{"formula": "Ge(001)-(2×1) with all other surface sites capped by Cl", "case": "reaction SnH4(g) → SnH3* + H* (dissociative adsorption) at the two atoms of one dimer (bare Ge and bare Ge), surface cell area 2.56 nm²", "xc": "HSE06-D3(BJ)//r2SCAN+rVV10", "remark": "not checked against measurements", "adsorption energy prior to reaction, negative for binding [eV]": -1.02, "E_rxn (product vs. separated reactants) [eV]": -2.25}
{"formula": "hydroxylated m-HfO2(-111) with 2.3 terminal OH, 2.3 bridging OH and 2.3 H2O per nm²", "case": "reaction O-H* + AlCl3 → O-AlCl2* + HCl (first ligand exchange), 1.31 nm² surface cell", "xc": "RPBE//r2SCAN+rVV10", "remark": "not checked against measurements; includes a rearrangement of the surface; other bonds change too", "adsorption energy prior to reaction (negative values indicate binding) [eV]": -0.96}
{"formula": "β-Si3N4(10-10) slab capped with 4.5 NH2/nm² and 4.5 NH/nm²", "case": "etch step (*N)SiF3 + HF(g) → *NH + SiF4(g) (HF breaking the last Si-N back bond; once the site has reacted with 2 HF; the site also has a dative bond to *NH2), 1.32 nm² supercell", "xc": "HSE06-D3(BJ)//r2SCAN+rVV10 with a ωB97M-V cluster correction", "remark": "not checked against measurements", "pre-reaction adsorption energy (negative = favorable) [eV]": -0.77, "overall reaction energy (isolated reactants to isolated products) [eV]": -0.31, "final-state energy relative to the separated reactants (products still adsorbed) [eV]": -1.38, "E_des of the gaseous product [eV]": 1.07}
{"formula": "SiO2 (amorphous, OH coverage 4.1 nm⁻²)", "case": "reaction (O)2SiHCl* + H2O → (O)2SiH(OH)* + HCl (co-reactant's ligand exchange; following O-H* + SiHCl3 → O-SiHCl2* + HCl and then O-H* + O-SiHCl2* → (O)2SiHCl* + HCl; the grafted Si is bonded to two O of the surface), 1.45 nm² surface cell", "xc": "HSE06-D3(BJ)//r2SCAN+rVV10 with a ωB97M-V cluster correction", "remark": "not checked against measurements; one patch of a glass that a learned potential made", "adsorption energy prior to reaction (negative values indicate binding) [eV]": -0.54, "overall reaction energy ΔE (isolated reactants → isolated products) [eV]": -0.15, "energy change on going from infinitely separated reactants to surface-bound products, before any desorb [eV]": -0.46, "ΔE_des (gaseous product) [eV]": 0.30}
{"formula": "hydrogen-terminated Si(111) surface", "case": "reaction SiH3CH3(g) + H* → SiH2CH3* + H2(g) (exchange with a surface group; the two bonds swap partners) at a surface Si atom, surface cell area 1.15 nm²", "xc": "ωB97M-V//r2SCAN+rVV10 with a CCSD(T) cluster correction", "remark": "not checked against measurements", "adsorption energy prior to reaction, negative for binding [eV]": -0.22, "reaction energy ΔE, separated reactants → separated products [eV]": -0.21, "reaction energy excluding product desorption (separated reactants to adsorbed products) [eV]": -0.25, "energy required to desorb the gaseous product [eV]": 0.04}
{"formula": "glassy AlF3", "case": "ligand transfer F* + B(CH3)3 → CH3* + BF(CH3)2, which hands CH3 to a top Al atom (originally bonded to 5 F), surface unit cell of 1.39 nm²", "xc": "RPBE//r2SCAN+rVV10", "remark": "not checked against measurements; one site of one small amorphous model", "pre-reaction adsorption energy, negative for a bound state [eV]": 0.27, "overall reaction energy, separated reactants to separated products [eV]": 0.24, "E(adsorbed products) − E(separated reactants) [eV]": 0.39, "E_des(product) [eV]": -0.16}
{"formula": "TiN(111) where the next N layer is entirely NH", "case": "reaction N-H* + BCl3 → N-BCl2* + HCl (first ligand exchange), surface cell area 0.93 nm²", "xc": "rev-vdW-DF2//r2SCAN+rVV10", "remark": "not checked against measurements; that state lies past the path's highest saddle", "adsorption energy prior to reaction, negative for binding [eV]": -0.94}
{"formula": "otherwise uncovered (11-20) surface of InN", "case": "reaction NH3(g) + CH3* → NH2* + CH4(g) (exchange with a surface group; the molecule's H atom bonds to the surface group's C atom, and the rest of the molecule stays on the surface) at a surface In atom, neighbouring N atom carrying H, lateral cell area 1.40 nm²", "xc": "rev-vdW-DF2//r2SCAN+rVV10", "remark": "not checked against measurements", "adsorption energy prior to reaction, negative for binding [eV]": -1.40, "reaction energy ΔE, separated reactants → separated products [eV]": -0.17, "reaction energy excluding product desorption (separated reactants to adsorbed products) [eV]": -0.30, "energy required to desorb the gaseous product [eV]": 0.13}
{"formula": "GaN(11-20) clean surface", "case": "reaction Mg(C5H5)2(g) → MgC5H5* + C5H5* (dissociative adsorption; MgC5H5 goes to the Ga atom and C5H5 to the N atom) at two bonded surface atoms (bare Ga and bare N), surface cell area 1.14 nm²", "xc": "HSE06-D3(BJ)//r2SCAN+rVV10", "remark": "not checked against measurements", "adsorption energy prior to reaction, negative for binding [eV]": -1.73}
{"formula": "amorphous InGaZnO4 with 6.9 OH per nm²", "case": "reaction O-H* + Sn(tBu)(NMe2)3 → O-Sn(tBu)(NMe2)2* + HNMe2 (first ligand exchange), 1.16 nm² cell", "xc": "r2SCAN+rVV10", "remark": "not checked against measurements; one patch of a glass that a learned potential made", "adsorption energy prior to reaction (negative values indicate binding) [eV]": -1.98, "overall reaction energy ΔE (isolated reactants → isolated products) [eV]": -1.82, "E(separated products) − E(separated reactants) at the best site found [eV]": -2.28, "energy change on going from infinitely separated reactants to surface-bound products, before any desorb [eV]": -2.40, "ΔE_des (gaseous product) [eV]": 0.58}
{"formula": "hydroxylated α-Al2O3(0001), with 15.3 bridging OH per nm²", "case": "reaction O-H* + SiBr4 → O-SiBr3* + HBr (first ligand exchange), 1.37 nm² surface cell", "xc": "r2SCAN+rVV10", "remark": "not checked against measurements", "adsorption energy prior to reaction (negative values indicate binding) [eV]": -0.52, "overall reaction energy ΔE (isolated reactants → isolated products) [eV]": -0.37, "E(separated products) − E(separated reactants) at the best site found [eV]": -0.50}
{"formula": "fluorinated (110) surface of rutile GeO2, with terminal and bridging F at 5.6 and 5.6 nm⁻² respectively", "case": "etch step *GeF + HF(g) → *GeF-F + H (on 1 O) (HF splitting its H-F bond), 1.07 nm² supercell", "xc": "rev-vdW-DF2//r2SCAN+rVV10", "remark": "not checked against measurements; sensitive to the slab's thickness", "pre-reaction adsorption energy (negative = favorable) [eV]": -0.26}
{"formula": "(100) facet of HfF4", "case": "ligand transfer F* + HCOOH → HCOO* + HF, which hands HCOO to a top Hf atom (originally bonded to 6 F), surface unit cell of 1.52 nm²", "xc": "rev-vdW-DF2//r2SCAN+rVV10", "remark": "not checked against measurements", "pre-reaction adsorption energy, negative for a bound state [eV]": -1.45, "E(adsorbed products) − E(separated reactants) [eV]": -0.81, "energy of reaction from isolated reactants to desorbed products, with the surface in its most stable structure found [eV]": -0.31}
{"formula": "clean TiO2-terminated (001) surface of tetragonal SrTiO3", "case": "etch step Br2(g) → Br (on 1 O) + Br (on 1 Ti) (Br2 breaking its Br-Br bond), surface unit cell of 1.21 nm²", "xc": "HSE06-D3(BJ)//r2SCAN+rVV10", "remark": "not checked against measurements", "pre-reaction adsorption energy, negative for a bound state [eV]": -0.83, "product energy with respect to the separated reactants [eV]": -1.00}
{"formula": "2×1 reconstruction of the clean Si(001) surface", "case": "reaction SnH4(g) → SnH3* + H* (dissociative adsorption) at the two atoms of one dimer (bare Ge and bare Ge), surface cell area 2.36 nm²", "xc": "r2SCAN+rVV10", "remark": "not checked against measurements", "adsorption energy prior to reaction, negative for binding [eV]": -0.70}
{"formula": "4H-SiC(11-20) that is otherwise covered with H", "case": "reaction H(g) + SiH2Cl* → SiH2* + HCl(g) (abstraction by a radical) at a surface Si atom, neighbouring C atom carrying H, lateral cell area 1.07 nm²", "xc": "rev-vdW-DF2//r2SCAN+rVV10", "remark": "not checked against measurements; the reference surface relaxed to a lower form", "adsorption energy prior to reaction, negative for binding [eV]": -0.03, "reaction energy ΔE, separated reactants → separated products [eV]": -0.10}